First-principles data

DFT (PBEsol) gives a neutral vacant rhodium site in Al$_{6}$CoRh$_{2}$Ru$_{3}$ (space group Immm) (24-atom supercell, referenced to the pure elements) a defect formation energy of 2.92 eV.

DFT (PBEsol) predicts that a neutral vacant oxygen site (site 1 of 2) in In$_{2}$MgGeO$_{6}$ (space group R3) (40-atom supercell, referenced to the pure elements) has a defect formation energy of 4.33 eV.

hybrid DFT (HSE06) gives the neutral cadmium self-interstitial in ordered Cd$_{0.25}$Zn$_{0.75}$O (space group P2$_{1}$) (32-atom supercell, referenced to the pure elements) (remark: doubtful: it includes the strain energy of another functional's geometry) a defect formation energy of 2.67 eV.

PET-OMAD-S (machine-learned potential) gives a neutral Ge vacancy in SrAu3Ge (space group C2/m) (30-atom cell, from the pure elements) a defect formation energy of 1.68 eV.